HZO [Cmmm], substitutional Rh on the Zr site
functional: HSE06
distance from the Rh atom to its nearest neighbour, O (charge -5): 1.99 Å
displacement of the Rh atom from the lattice site (charge -5): 1.31 Å